First-principles data

r2SCAN+U fit to orders, mean field run on Bi2CoMnO6 (bismuth cobalt manganese oxide) [R3, no. 146] finished: MFA Curie temperature from a fit to different magnetic orderings = 230 K
r²SCAN run on Ni5O4(AsO4)2 [C2/m] finished: V/N = 10.5 Å³ per atom